Computed values

w-AlN:In with In at 25% of cation sites, located in every other (0001) cation plane, stress-free, Al36In12N48 cell by r²SCAN -> longitudinal sound speed along c at open circuit 9.09 km/s
surface-bound AlH(CH3)2F on aluminum-terminated RuAl(100) by optB88-vdW//rev-vdW-DF2 (remark: the same calculation in rev-vdW-DF2 missed its lab check) -> formation energy (against Al(s), CH4(g), HF(g) and H2(g)) -2.78 eV
OSG (SiCOH) with one methyl group per Si atom (modeled as Si22C22O33H66), reaction Si-CH3 + NH3 → Si-NH2 + CH4 of one molecule with one Si-CH3 bond, at one 1.84 Å bond picked for a low product, with the attacked Si bonded to 3 O and 1 C, and the leaving C to 3 H and 1 Si at angles of 110°, 112° and 112° to the bond by r²SCAN on r²SCAN+rVV10 geometries (remark: barely checked against measurements; the glass is a bond-switching model; probably about 0.2 eV too low, to judge by coupled cluster on molecules) -> transition-state energy (relative to the free gas and the empty glass) 2.64 eV, activation barrier (from the molecule's lowest state beside the bond) 2.74 eV
the gas-phase oxidative addition Pt(CH3)2(CO) + H2 → PtH2(CH3)2(CO) by ωB97X-D3(BJ) (remark: a species has a lower, rearranged form; a species is a high-lying triplet, not what would really form) -> reaction entropy at 298 K and 1 bar -97.4 J/(mol K), zero-point contribution to the reaction enthalpy 9.7 kJ/mol
clean Ru(0001), surface Ru atom (bonded to 9 Ru, and to Al of the adsorbate; level with the adsorbate-free surface's top heavy atom; one of 3 alike) beside reacted AlMe2Cl (split into CH3Al (on Ru), CH3 (on Ru) and Cl (on Ru)), coverage 0.99 per nm² by PBEsol ΔSCF on r²SCAN+rVV10 geometries (remark: its lab check passed, but had no case like this; other products may be lower) -> core-level Ru 3d5/2 binding energy (from the Fermi level, calibrated to one measured line) 279.60 eV, core-level Ru 3d5/2 binding-energy shift (relative to the substrate's own line) -0.39 eV
single gas-phase pair of neutral Ti and Ta atoms, lowest electronic state found, relative to the separate atoms by scalar-relativistic MP2 (remark: not checked against measurements; lacks spin-orbit coupling, which matters here) -> interaction energy (1.1 Å apart) 74.33 eV, interaction energy (1.2 Å apart) 43.18 eV
V_O defect in amorphous In-Ga-Zn oxide, In/Ga/Zn = 2/1/1, 171-atom sample no. 5, Fermi level at the conduction band minimum, against ½O2 by r²SCAN (remark: a learned potential made the glass; not checked against measurements) -> formation energy at the most stable site (charge 0) 1.95 eV
2H-MoS2 (P63/mmc) with a substitutional P_S density of 7.7×10²⁰ cm⁻³ (2.08% of the S sublattice), bulk layered crystal, periodic array of neutral dopants, at the undoped r2SCAN+rVV10 lattice, no spin-orbit coupling by TASK on r²SCAN+rVV10 geometries (remark: the same calculation in HSE06 missed its lab check; the band edge that is followed isn't the host's outermost in this method) -> computed change in the band gap on doping (between the host-like band edges) -0.089 eV